Calculated properties

* Ti3CuZn2 [P4/mmm, no. 123]: HSE03 density of states within about 0.2 eV of the Fermi energy 0.890 states/eV per atom
* Ga5AlP5Sb [Pmm2, no. 25], neutral Ga vacancy defect (site 2 of 5), 24-atom cell, from the pure elements: r2SCAN meta-GGA formation enthalpy 4.6 eV
* Ti6ZnAs2 (10-10) surface [P-62m, no. 189], 11.9 Å film: r2SCAN meta-GGA theoretical energy band gap 0.0 eV
* Ti3Nb3Ge2Si (10-10) surface [P-62m, no. 189], 17.7 Å film: HSE06 hybrid DFT (remark: doubtful: it includes the strain energy of another functional's geometry) E_surf 2.4 J/m2
* NiCu3Al6 [P3m1, no. 156], neutral Al vacancy defect (site 1 of 6), 30-atom cell: r2SCAN-L density of states within about 0.4 eV of the Fermi energy 0.199 states/eV per atom
* CsCo3O6 (100) surface [C2/m, no. 12], 9.4 Å film: r2SCAN meta-GGA max. atomic spin moment ms 0.647 μB
* quadruple perovskite AgCu3V4O12, neutral Ag antisite on the vanadium site, 40-atom cell: r2SCAN+D3(BJ) (remark: doubtful: a missing or small moment may come from starting with too little spin, or none) density of states within about 0.4 eV of the Fermi energy 0.390 states/eV per atom
* Ba2NiCu [R3m, no. 160], neutral Cu antisite on the Ni site, 28-atom cell: MS-PBEl density of states within about 0.4 eV of the Fermi energy 0.829 states/eV per atom
* K2NaYCl6 [R-3, no. 148]: HSE06 hybrid DFT (remark: doubtful) direction-averaged hole mass mh (harmonic mean) 4.719 m₀
* RuIr [Pmma, no. 51]: DFT-LDA density of states within about 0.2 eV of the Fermi energy 0.918 states/eV per atom, average band velocity magnitude at EF 4.948 10⁵ m/s
* V2MoMn [F-43m], (110) surface, 6.2 Å film: HSE06 hybrid DFT theoretical energy band gap 0.0 eV
* Gd2O3, film, in (0001) orientation,, about 12 Å thick, with S for the outermost O: DFT (PBEsol) magnetic moment 2.8 μB/atom
* ScCo2BSi [I4mm]: GAM density of states within about 0.2 eV of the Fermi energy 0.413 states/eV per atom
* MnFe2CoNi2 [P4/mmm, no. 123]: PBEsol+DMFT largest long-lived d-shell local moment in the paramagnetic state 2.131 μB, largest instantaneous d-electron local moment 2.766 μB
* SrSnSe2 [Cm, no. 8]: r2SCAN-L theoretical energy band gap 0.7 eV
* SrAu3Sn3 [Pmmn]: HSE06 hybrid DFT (remark: doubtful: it includes the strain energy of another functional's geometry) E_form -0.4 eV atom⁻¹